DFT results

| formula | system | theory | remark | log10 of the net rate per site in s⁻¹, ignoring competing reactions (250 °C) | log10 of the net rate per site in s⁻¹, ignoring competing reactions (400 °C) | log10 of the net rate per site in s⁻¹, ignoring competing reactions (550 °C) |
|---|---|---|---|---|---|---|
| amorphous SiO2 with 4.1 OH per nm² | reaction O-[C2H6ClSi]* + MoO2Cl2 → O-MoOCl2(O[C2H6ClSi])* at a full inhibitor layer of dichlorodimethylsilane (bound by SiMe2Cl2 + H* → SiC2H6Cl* + HCl; 2.8 per nm²), less one molecule per cell,, 1.45 nm² cell, gas at 10 Pa | transition-state theory on optB88-vdW//r2SCAN+rVV10 | not checked against measurements; an unconfirmed saddle; one patch of a glass that a learned potential made; the product can fall back, so it assumes a further step that takes 1 s; the slab has a lower form; with estimated vibrations | -12.2 | -9.8 | -10.2 |